Computed values

formula	symmetry	system	method	remark	result
HfZrPt2Pd4	P4/mmm	biaxial ε∥ = -1.6%, (110) plane	AM05	doubtful: the average over energy may be far from the value at the Fermi level itself, and can even change the other way	density of states within about 0.2 eV of the Fermi level 0.264 states/eV per atom
Mo4Pd3Pt	Fmm2	-	r2SCAN meta-GGA	-	density of states within about 0.2 eV of the Fermi level 0.749 states/eV per atom
CuIn3	Pm-3m	-	DFT (PBEsol)	-	density of states within about 0.2 eV of the Fermi level 0.443 states/eV per atom; mean Fermi velocity 12.72 10⁵ m/s; energy relative to the P3m1 structure 75.94 meV/atom
WPt2Se3Te3	Cm	at 4 GPa	r2SCAN meta-GGA	-	density of states within about 0.2 eV of the Fermi level 0.589 states/eV per atom